First-principles data

formula	case	theory	remark	size of the quadrupole coupling C_Q of ¹⁷O (mean over 7 sites) [MHz]	size of the quadrupole coupling C_Q of ¹⁷O (lowest of 7 sites) [MHz]	size of the quadrupole coupling C_Q of ¹⁷O (highest of 7 sites) [MHz]	scatter (1σ) of the size of the quadrupole coupling C_Q of ¹⁷O (over 7 sites) [MHz]
amorphous Ga-Zn oxide (Ga:Zn = 1:5)	hydroxyl's O at an O vacancy holding two H (charge +2)	HSE06 on r2SCAN geometries	such values missed their lab check; a learned potential made the glass; some sites include a lasting rearrangement of the glass	6.17	5.09	6.97	0.66